We ran DFT (r2SCAN) on orthorhombic TiSnO4 in Cmm2, no. 35 (temperature: 300) and found that its lattice thermal conductivity along the most conductive direction at room temperature (BTE, r2SCAN) is 16.84 W m-1 K-1, its minimum over directions of the lattice thermal conductivity κ_l at room temperature from r2SCAN Boltzmann transport is 9.36 W m-1 K-1, its ratio of largest to smallest principal lattice thermal conductivity at room temperature from the phonon Boltzmann equation at the r²SCAN level is 1.80, its Tr(κ_L)/3 of the isotopically pure material at room temperature (BTE, r2SCAN functional) is 13.30 W m-1 K-1, its mean relative spectral width of the phonon modes at room temperature from Boltzmann transport theory at the r²SCAN level is 3.0 % and its r2SCAN BTE coherent share of κ_lat at room temperature is 4 %.
We ran DFT (r2SCAN) on Na2GeTeO6 in P-31c (temperature: 300) and found that its lattice thermal conductivity along the most conductive direction at room temperature (BTE, r2SCAN) is 10.39 W m-1 K-1, its lattice thermal conductivity along the least conductive direction at room temperature (r2SCAN) is 3.20 W m-1 K-1, its κ_ph anisotropy (most conductive over least conductive direction) at room temperature in r2SCAN is 3.2, its Tr(κ_L)/3 of the isotopically pure material at room temperature (BTE, r2SCAN functional) is 8.09 W m-1 K-1, its mean phonon Γ/ω (r2SCAN, 300 K) is 1.4 % and its r2SCAN BTE coherent share of κ_lat at room temperature is 4 %.